{"formula": "Mo((CH3)3CN)2(CH3)Cl adsorbed on Mo(110)", "xc": "optB88-vdW//rev-vdW-DF2", "remark": "the same calculation in rev-vdW-DF2 missed its lab check; a ligand is bound by another atom than usual", "formation energy relative to Mo(s), CH4(g), NH3(g), HCl(g) and H2(g) [eV]": 1.67}
{"formula": "SiH3SiH2* on Si-terminated C54-TiSi2(111) precovered by Cl* at 10.3 nm⁻²", "case": "supercell area of 1.36 nm²", "xc": "RPBE//rev-vdW-DF2", "remark": "the same calculation in rev-vdW-DF2 missed its lab check on clean surfaces; the surface itself rearranges; the layer rearranges into a higher form than its reference, and a lower one may exist; the layer has a lower arrangement that the search missed; may include a further rebuilding of the surface", "formation energy with SiH4(g) and H2(g) as reference states [eV]": 0.88, "shift in adsorption energy vs. the clean surface (positive if weaker) [eV]": 0.75}